Within hybrid DFT (HSE06), Cd(C5H3O2N2)(N3) in P21/c is found to have a computed lowest direct bandgap of 3.62 eV.

Within hybrid DFT (HSE06), Bi2Mg2Te5 in P-3m1 is found to have a computed lowest direct bandgap of 1.15 eV.

Within hybrid DFT (HSE06), Mg2HgTe3 in Cc is found to have a computed lowest direct bandgap of 2.07 eV and a computed fundamental gap including spin–orbit effects of 1.79 eV.

KCuTe in P63/mmc was studied in hybrid DFT (HSE06), where its computed lowest direct bandgap equals 1.65 eV and its computed fundamental gap including spin–orbit effects equals 1.47 eV.